{"formula": "Co3BiO8", "sg": "#166", "case": "at p = 20 GPa", "xc": "r²SCAN", "589 nm reflectivity [%]": 28.30, "refractive index n (λ = 589 nm)": 3.259, "k at 589 nm": 0.206, "refractive index n (λ = 193 nm)": 0.940, "k at 193 nm": 1.560}
{"formula": "Al5N3PAs", "sg": "#44", "case": "biaxially strained by +1% in the (010) plane", "xc": "WC", "DOS within ~0.2 eV of EF [states/eV per atom]": 0.043}